Calculated properties

Compound; Symmetry; Functional; Remark; Excess enthalpy over a mechanical mixture of Pmc21 Cu2ZnSnS4 and Pmc21 Ag2ZnSnS4 [meV/atom]
CuAgZnSnS4; P21; HSE06; doubtful: it includes the strain energy of another functional's geometry; 2.873